DFT results

We ran GGA-PBEsol on monoclinic SnPbSSe (Cm) and found that its enthalpy of formation is -0.50 eV per atom. We ran GGA-PBEsol on ScHfPd4Si2 (Amm2) and found that its mean density of states in a window of roughly ±0.4 eV centred on EF is 0.473 states/eV per atom. When orthorhombic HgCd2S2Se(010) (Imm2) (8.4 Å thick film) is calculated with r²SCAN, the surface energy γ is 0.33 J/m^2. We ran HSE on MoCoSi (Pnma) and found that its mean density of states in a window of roughly ±0.4 eV centred on EF is 0.497 states/eV per atom. We ran PET-OMAD-S+D3(BJ) (machine-learned potential) on a N-on-S substitution (next to 4 Cd) in monoclinic Cd4MgS2Se3 (Cm) (substitution level 1/6) and found that its energy of substitution is 3.41 eV. We ran HSE on monoclinic Sc8C2O (C2/m) and found that its mean density of states in a window of roughly ±0.4 eV centred on EF is 0.776 states/eV per atom. We ran TM on a neutral Cd vacancy defect in trigonal Zn3CdS3Se (P3m1) (periodic cell with 32 atoms) (remark: doubtful: the moment doesn't fit the electron count, so bands are partly filled on this k-mesh) and found that its net μ_spin per cell is 0.829 μB and its highest spin magnetic moment among all atomic sites is 0.110 μB. When a neutral Al vacancy defect (site 3 of 6) in trigonal Al3PSb2 (P3m1) (vs. pure elements, 36 atoms/cell) is calculated with PBEsol+D3(BJ) (remark: doubtful: it includes the strain energy of another functional's geometry), the defect formation energy is 2.59 eV. We ran BEEF-vdW on CaMgTi4O8 (Amm2) and found that its atomic volume is 10.6 Å^3/atom. When the (001) surface of Zr2Si (I4/mmm) (7.6 Å film) is calculated with r²SCAN, the computed electronic band gap is 0.00 eV. Experiment gives bulk Zr2Si (tetragonal, I4/mcm) a band gap of 0 eV (metallic, no gap). We ran DFT-LDA on trigonal barium silicide (P-3m1) and found that its mean density of states in a window of roughly ±0.4 eV centred on EF is 0.357 states/eV per atom. When monoclinic Zn3Cd2SeSTe3 (Cm) is calculated with PET-MAD-S 1.6+D3(BJ) (machine-learned potential), the polycrystalline shear wave velocity is 1.884 km s⁻¹ and the Debye characteristic temperature from elastic data is 208.6 K.